{"formula": "CNCl", "sg": "Pmmn, no. 59", "xc": "HSE06", "calculated band gap E_g [eV]": 7.2}